DFT results

PbHgF6 [R-3] | r2SCAN meta-GGA | calculated bandgap energy: 1.90 eV
Cu4Ag3Au2 [C2/m, #12] | r2SCAN meta-GGA | calculated bandgap energy: 0.00 eV
N2O (dinitrogen monoxide) [Pnma, #62] | HSE06 hybrid DFT | calculated bandgap energy: 7.53 eV
TiTaGe2As2 [P4mm, #99] | r2SCAN meta-GGA | calculated bandgap energy: 0.00 eV
Pr3Al4AmO12 [C2, #5] | HSE06 hybrid DFT (remark: 4f levels left out) | calculated bandgap energy: 2.90 eV
TeS2 [C2] | HSE06 hybrid DFT | calculated bandgap energy: 1.86 eV
HfPdSi [P21/m, #11] | HSE06 hybrid DFT | calculated bandgap energy: 0.00 eV
body-centered cubic elemental mercury | HSE06 hybrid DFT | calculated bandgap energy: 0.00 eV; vs measured: Hg (solid): band gap = 0 eV (a metal, no gap)